Computed values

Formula, Space group, System, Method, Remark, "Defect–dislocation binding energy at EF = EV + 0.07 eV, positive for attraction [eV]", "Defect–dislocation binding energy at EF = EV + 0.59 eV, positive for attraction [eV]"
Si, Fd-3m, "interstitial Cu at the 90° Shockley partial, Burgers vector 1/6⟨112⟩, line along ⟨110⟩, glide plane (111), core structure: glide set, with the double-period reconstruction, one defect per 15.4 Å of line", DFT-r2SCAN, this method missed its lab check, 0.39, 0.39